At the HSE06 hybrid DFT level, T′-lanthanum copper oxide (+2% equibiaxial strain in (110)) shows a near-Fermi-level density of states (DOS, window half-width ≈ 0.2 eV) of 0.085 states/eV per atom, a strain energy of 10.20 meV/atom and a mean in-plane stress (negative in compression) of 5.529 GPa.

At the DFT (PBEsol) level, hexagonal Ti₃ZnN [P6₃/mmc] shows a near-Fermi-level density of states (DOS, window half-width ≈ 0.2 eV) of 0.398 states/eV per atom, a modulus of rigidity (Hill average) of 91.23 GPa, a Young's modulus (Voigt–Reuss–Hill average) of 226.9 GPa, a stiffness matrix element C11 of 298.7 GPa, a stiffness matrix element C12 of 75.48 GPa and a stiffness matrix element C13 of 65.41 GPa.

At the MS-PBEl level, orthorhombic In₄N₃Sb [Pmm2] shows a near-Fermi-level density of states (DOS, window half-width ≈ 0.2 eV) of 0.168 states/eV per atom.

At the r2SCAN+SOC level, orthorhombic Ti₆Cd₂Cu [Fmmm] (uniaxially strained by +2.25% along [010]) shows a near-Fermi-level density of states (DOS, window half-width ≈ 0.2 eV) of 0.768 states/eV per atom, a strain energy of 1.014 meV/atom and a uniaxial stress (+ tensile, − compressive) of 0.830 GPa.

According to DFT (PBEsol), monoclinic TaMo₅ [P2/m] (remark: doubtful: it relaxed to a cell whose proportions differ from the given one's by over 8%) has a near-Fermi-level density of states (DOS, window half-width ≈ 0.2 eV) of 0.499 states/eV per atom.

According to TM, orthorhombic platinum monoboride [Cmcm] has a near-Fermi-level density of states (DOS, window half-width ≈ 0.2 eV) of 0.317 states/eV per atom and a mean Fermi velocity ⟨vF⟩ of 5.965 10⁵ m/s.

At the r2SCAN+SOC level, SrZrAg2 [P4/mmm] shows a near-Fermi-level density of states (DOS, window half-width ≈ 0.2 eV) of 1.006 states/eV per atom and a mean Fermi velocity ⟨vF⟩ of 2.852 10⁵ m/s.

At the DFT (PBEsol) level, tetragonal Mo₂Ge [I4/mmm] shows a near-Fermi-level density of states (DOS, window half-width ≈ 0.2 eV) of 0.642 states/eV per atom, a mean Fermi velocity ⟨vF⟩ of 4.512 10⁵ m/s, an unscreened plasma energy averaged over polarisation directions of 5.353 eV, a Drude ħω_p (ab-plane component) of 5.322 eV, a c-axis unscreened plasma energy of 5.415 eV and a direction-averaged ρλ of 9.467 10⁻¹⁶ Ω m².

At the r2SCAN meta-GGA level, rhombohedral Ti₂AlN [R-3m] shows a near-Fermi-level density of states (DOS, window half-width ≈ 0.2 eV) of 0.441 states/eV per atom, a mean Fermi velocity ⟨vF⟩ of 3.542 10⁵ m/s, an unscreened plasma energy averaged over polarisation directions of 3.761 eV, a Drude ħω_p (ab-plane component) of 3.771 eV, a c-axis unscreened plasma energy of 3.740 eV and a direction-averaged ρλ of 14.93 10⁻¹⁶ Ω m².

At the TASK level, trigonal NbSn₂S₂Se₄ [P3m1] shows a near-Fermi-level density of states (DOS, window half-width ≈ 0.2 eV) of 0.253 states/eV per atom.

At the HSE06 hybrid DFT level, orthorhombic Ti₅Ir [Cmmm] shows a near-Fermi-level density of states (DOS, window half-width ≈ 0.2 eV) of 0.808 states/eV per atom.

At the r2SCAN meta-GGA level, orthorhombic LaYCo [Immm] (P = 2 GPa) (remark: doubtful: the average over energy may be far from the value at the Fermi level itself, and can even change the other way) shows a near-Fermi-level density of states (DOS, window half-width ≈ 0.2 eV) of 0.810 states/eV per atom.